* rhombohedral BaCo<sub>2</sub>AsPO<sub>8</sub> (R3), -3% biaxial strain in the (0001) plane: DFT (PBE) net magnetic moment 0.46 μB per atom